Q: What does HSE06@PBE give for ZnHgMg2Te4 [C2]?
A: The calculated band-gap energy is 1.88 eV.

Q: What does HSE06@PBE give for β-Ga2O3 [C2/m]?
A: The calculated band-gap energy is 3.67 eV.
As measured, it has a band gap of 4.9 eV (monoclinic).